Computed values

V₄InC₂As [P6̄m2, no. 187], (112̄0) slab, 6.0 Å thick film / HISS / calculated bandgap energy: 0.00 eV